When the etch step (*O)2SiF2 + HF(g) + MeOH(g) → (*O)SiF3 + *OH + CH3OH(g) (HF breaking the Si-O back bond, with MeOH as the proton's relay) on α-quartz SiO2(0001) slab at a geminal hydroxyl coverage of 9.7 OH/nm² (1.44 nm² cell) is calculated with r2SCAN+rVV10 (remark: not checked against measurements), the co-adsorption energy of the two reactant molecules (negative if bound) is -1.54 eV, the E(separated products) − E(separated reactants) is -0.09 eV, the reaction energy from separated reactants to separated products at the most favorable site found is -0.44 eV and the ΔE (separated reactants → adsorbed products) is -0.66 eV.